Calculated properties

We ran binary-encounter-Bethe (BEB) theory on Hartree-Fock orbitals with an ωB97M-V threshold on gaseous FeH (name: iron monohydride) (remark: not checked against measurements; Hartree-Fock's electronic state may differ from DFT's) and found that its kiz (Maxwellian, Te = 2 eV) is 5.5e-16 m³/s, its kiz (Maxwellian, Te = 3 eV) is 2.8e-15 m³/s, its kiz (Maxwellian, Te = 5 eV) is 1.2e-14 m³/s and its kiz (Maxwellian, Te = 10 eV) is 4.4e-14 m³/s.

When gaseous CaMe (name: methylcalcium) is calculated with binary-encounter-Bethe (BEB) theory on Hartree-Fock orbitals with an ωB97M-V threshold (remark: not checked against measurements), the kiz (Maxwellian, Te = 2 eV) is 3.9e-15 m³/s, the kiz (Maxwellian, Te = 3 eV) is 1.3e-14 m³/s, the kiz (Maxwellian, Te = 5 eV) is 4.1e-14 m³/s and the kiz (Maxwellian, Te = 10 eV) is 1.1e-13 m³/s.

When gaseous P(SH) (name: (sulfanyl)phosphorus) is calculated with binary-encounter-Bethe (BEB) theory on Hartree-Fock orbitals with an ωB97M-V threshold (remark: not checked against measurements; a ground state's spin is unsure), the kiz (Maxwellian, Te = 2 eV) is 4.1e-16 m³/s, the kiz (Maxwellian, Te = 3 eV) is 2.7e-15 m³/s, the kiz (Maxwellian, Te = 5 eV) is 1.5e-14 m³/s and the kiz (Maxwellian, Te = 10 eV) is 6.6e-14 m³/s.

When gaseous FeMe (name: methyliron) is calculated with binary-encounter-Bethe (BEB) theory on Hartree-Fock orbitals with an ωB97M-V threshold (remark: not checked against measurements; Hartree-Fock's electronic state may differ from DFT's), the kiz (Maxwellian, Te = 2 eV) is 7.4e-16 m³/s, the kiz (Maxwellian, Te = 3 eV) is 3.6e-15 m³/s, the kiz (Maxwellian, Te = 5 eV) is 1.6e-14 m³/s and the kiz (Maxwellian, Te = 10 eV) is 6.1e-14 m³/s.